## CsRbHfF₄Br₂ (space group Cm, No. 8), (1,1) superlattice
DFT (r2SCAN) results
formation energy from the elements: -3.2 eV/atom

## zirconium gallium carbide (Zr₃GaC) (space group Cmcm, No. 63)
DFT (r2SCAN) results
density of states N(E) averaged over approximately E_F ± 0.4 eV: 0.616 states/eV per atom

## ordered Ta₁.₅Nb₁.₅Te (space group R3̄, No. 148), (2,2) superlattice
hybrid DFT (HSE06) results
volume per atom: 18 Å³/atom

## ordered Mg₀.₇₅Zn₀.₂₅S (space group P4̄3m, No. 215)
G0W0+BSE results
median ħω of optical transitions: 6.640 eV